1. pristine tantalum (110) substrate, surface Ta atom (bonded to 10 Ta, and to O of the adsorbate; level with the adsorbate-free surface's top heavy atom; one of 2 alike) beside reacted EtOH (split into C2H5O (on Ta) and H (on Ta)), θ = 0.81 nm⁻²: r²SCAN+rVV10 (remark: other products may be lower) shortest Ta–Ta bond length 2.79 Å, upper end of the Ta–Ta bond-length range 3.31 Å, substrate–adsorbate bond distance d(Ta–O) 2.22 Å